| formula | space group | system | measured | method | remark | result |
|---|---|---|---|---|---|---|
| cubic ZrCoF6 | - | Sc on the Zr site (ScZr), 1-in-4 replacement | - | DFT-PBEsol | - | substitution energy 0.5 eV |
| ordered Sn0.5Ge0.5Se0.5Te0.5 | P2_1/m | two-dimensional crystal, 1-layer slab | - | rev-vdW-DF2 | - | formation energy -0.1 eV/atom |
| RhNb | P4/mmm | (110) facet, slab thickness = 10.0 Å | bulk RhNb (L1_0, P4/mmm): band gap = 0 eV (a metal, no gap) | optB88-vdW | - | calculated band gap 0.0 eV |
| ordered SnS0.5Se1.5 | Pm | neutral Sn on the S site (SnS), 24-atom supercell | - | PBE+D3(BJ) | - | mean outward shift of the defect site's first shell of neighbours -0.014 Å; largest shift of a host atom 0.605 Å |
| Sn2Si4C5Ge | Cm | - | - | DFT-PBEsol | - | density of states within about 0.4 eV of the Fermi level 0.109 states/eV per atom |
| ordered Cd0.25Zn0.75S0.5Se0.5 | P3m1 | - | - | PET-OMat-S+D3(BJ) (machine-learned potential) | - | formation energy -0.7 eV/atom |
| SnGe7 | P3m1 | neutral Ge vacancy (site 6 of 7), 32-atom cell, Sn-rich | - | PET-OMat-S (machine-learned potential) | - | formation energy 2.4 eV |
| AgPdAl2 | Fm-3m | neutral Ag vacancy, 32-atom cell | - | AM05 | - | density of states within about 0.4 eV of the Fermi level 0.218 states/eV per atom |
| YScAlN3 | P3m1 | (11-20) surface, 6.3 Å film | - | DFT (LDA) | - | mean distance to the nearest neighbour 1.992 Å; distance between the film's outermost nuclei 5.197 Å; shortest distance between two atoms 1.847 Å |
| Ga2AlN3 | Cmc2_1 | - | - | DFT (LDA) | doubtful: it includes the strain energy of another functional's geometry | formation energy -1.3 eV/atom |
| Co | Fm-3m | (001) facet, slab thickness = 12.2 Å | Co (Fm-3m): mean surface energy = 2.282 J/m² (high temperature, near melting point) | DFT-PBEsol | - | surface energy 3.0 J/m2 |
| ordered Hf0.25Zr0.75O2 | Pmm2 | - | - | HSE06@PBE | - | calculated widest gap near the Fermi level 6.147 eV; calculated gap between filled and empty levels 6.147 eV |
| ordered LiAl0.75Ga0.25C | P-43m | - | - | GW (G0W0 from PBE) | - | calculated band gap 1.6 eV |
| Nb2VCN2 | I4/mmm | (001) surface, 20.0 Å film | - | DFT-PBE | - | density of states within about 0.2 eV of the Fermi level 0.547 states/eV per atom |
| ordered W0.5Mo0.5Te2 | Pmma | two-dimensional crystal, 3 ML | - | hybrid DFT (HSE06) | - | calculated smallest direct gap 1.394 eV |
| ordered Na0.5Li0.5NbO3 | R3 | neutral Nb on the Li site (NbLi), 40-site supercell, all Δμ = 0 relative to the elemental phases | - | DFT-PBE | - | formation energy 3.2 eV |
| GaIn2Sb3 | Imm2 | (010) facet, slab thickness = 20.7 Å | - | DFT-PBE | - | electron affinity 4.3 eV |
| ordered Sn0.25Ge0.25Si0.5O2 | P1 | - | - | DFT-PBE | doubtful | hole mass (harmonic mean over directions) 6.009 m_e |
| Mn3Cd2Te5 | Cm | Se on the Te site (SeTe) (site 4 of 5), 1-in-15 replacement | - | DFT (r2SCAN) | not the ground state | net spin moment of the cell 45 μB; largest spin moment on one atom 4.447 μB |
| HgB2CSi | Pmn2_1 | - | - | SCAN | - | density of states within about 0.4 eV of the Fermi level 0.104 states/eV per atom |
| chalcopyrite InAgTe2 | - | (110) facet, slab thickness = 4.6 Å | - | DFT (r2SCAN) | doubtful: it includes the strain energy of another functional's geometry | surface energy 0.3 J/m2 |
| In2O3 | Pbcn | (100) facet, slab thickness = 8.0 Å | bulk In2O3 (Ia-3): band gap = 2.6 eV | DFT-PBEsol | - | calculated smallest direct gap 1.171 eV |
| Ni2HfSb | P6_3/mmc | (10-10) facet, slab thickness = 10.8 Å | - | DFT (r2SCAN) | - | density of states within about 0.2 eV of the Fermi level 0.645 states/eV per atom |
| cubic TiCaO3 | Pm-3m | - | TiCaO3 (perovskite, Pnma): bulk modulus = 177 GPa (isotropic aggregate) | PET-OMat-S+D3(BJ) (machine-learned potential) | - | bulk modulus 182 GPa |